1. HgSc8Cr8F48 in F-43m: r²SCAN+U (remark: the magnetic order is undecided) net moment 0.00 μB/atom
2. W9C in C2/m: r2SCAN meta-GGA net moment 0.00 μB/atom
3. wurtzite BP in P63mc: r2SCAN meta-GGA net moment 0.00 μB/atom
4. Ti4MnIn2Ga in P4/mmm: r2SCAN meta-GGA bulk modulus 103 GPa
5. Ta4Nb2Mn7H3 in R32: r2SCAN meta-GGA net moment 0.00 μB/atom
6. V3Mn5NiGa3 in I-4m2: r2SCAN meta-GGA energy of formation -0.28 eV/atom
7. Nb2CrZnB4 in Pmmm: r2SCAN meta-GGA net moment 0.00 μB/atom
8. In3C2F in P-1: r2SCAN meta-GGA energy of formation -0.60 eV/atom